First-principles data

Ag diffusion along the Σ11 (113)[1-10] symmetric tilt grain boundary in fcc Ir; DFT-PBEsol (remark: the same calculation in r2SCAN missed its lab check); Ag–V pair migration energy along [1-10] (Ir sites) 1.75 eV; Ag–V pair migration energy along [33-2] (Ir sites) 2.82 eV